Computed values

crystal & case & method & remark & result \\
\hline
ML GaS atop polar ML CuBiP$_2$S$_6$ & √3×√3 on 1×1 cells, rotated by 30°, the polar layer strained to fit & r2SCAN+rVV10 & not checked against measurements & biaxial lattice strain on CuBiP$_2$S$_6$ -0.89 %; absolute vacuum-level offset across a lone CuBiP$_2$S$_6$ layer on this lattice 0.279 V; biaxial lattice strain on GaS 0.00 % \\
monolayer HfS2 on a polar monolayer of CuBiP2S6 & √3×√3 on 1×1 cells, rotated by 30°, the polar layer strained to fit & r2SCAN+rVV10 & not checked against measurements & biaxial lattice strain on CuBiP$_2$S$_6$ 0.52 %; absolute vacuum-level offset across a lone CuBiP$_2$S$_6$ layer on this lattice 0.282 V; biaxial lattice strain on HfS$_2$ 0.00 % \\